First-principles data

half-Heusler LiCdAs, temperature: 300, grain: 50, mass of: Cd, mass: 65.4 | Boltzmann equation in r²SCAN, with Cd's mass set to 65.4 | average lattice thermal conductivity at 300 K for a grain size of 50 nm (BTE, r2SCAN, atomic mass of one element modified): 2.67 W/(m K)